A complex of carbon on the silicon site and germanium on the silicon site in α-quartz SiO$_2$ (defect charge of 0) was studied in r2SCAN (remark: such values missed their lab check), where its O 1s E$_B$(defective) − E$_B$(pristine) in the initial-state picture for an atom 2.8 Å from the defect centre equals 0.23 eV, its Si 2p E$_B$(defective) − E$_B$(pristine) in the initial-state picture for an atom 3.2 Å from the defect centre equals 0.31 eV, its Si 2p E$_B$(defective) − E$_B$(pristine) in the initial-state picture for an atom 3.5 Å from the defect centre equals 0.29 eV, its Si 2p E$_B$(defective) − E$_B$(pristine) in the initial-state picture for an atom 3.6 Å from the defect centre equals -0.05 eV, its Si 2p E$_B$(defective) − E$_B$(pristine) in the initial-state picture for an atom 3.8 Å from the defect centre equals 0.27 eV and its Si 2p E$_B$(defective) − E$_B$(pristine) in the initial-state picture for an atom 3.9 Å from the defect centre equals 0.06 eV.
Antimony on the zirconium site in monoclinic ZrO$_2$ (defect charge of -1) was studied in r2SCAN (remark: such values missed their lab check), where its O 1s E$_B$(defective) − E$_B$(pristine) in the initial-state picture for an atom 2.6 Å from the defect centre equals -0.52 eV, its O 1s E$_B$(defective) − E$_B$(pristine) in the initial-state picture for an atom 3.6 Å from the defect centre equals -0.11 eV, its O 1s E$_B$(defective) − E$_B$(pristine) in the initial-state picture for an atom 3.7 Å from the defect centre equals -0.12 eV and its O 1s E$_B$(defective) − E$_B$(pristine) in the initial-state picture for an atom 4.5 Å from the defect centre equals -0.32 eV.